| Compound | Symmetry | Theory | DOS near E$_F$ (about ±0.4 eV) [states/eV per atom] |
|---|---|---|---|
| zirconium sulfide (ZrS) | P4/nmm, no. 129 | GFN1-xTB (tight binding) | 3.296 |